DFT results

Ba₃SbP (P2₁/c, no. 14) by r²SCAN and r²SCAN+rVV10 => clamped-ion dielectric permittivity ε(∞) 8.61, ionic dielectric constant ε_ion 10.6, refractive index 2.93, birefringence magnitude 0.169, below-bandgap Fresnel reflectance 0.242, clamped-ion polarisability 33.8 Å³ per formula unit
Na₆O₉S₂ (Fm3̄m, no. 225), for T = 300 K by DFT (r2SCAN) => frequency at which the normalised accumulated lattice thermal conductivity for 100 nm crystallites reaches 50% 81 cm-1, frequency at which the normalised accumulated lattice thermal conductivity for 100 nm crystallites reaches 90% 163 cm-1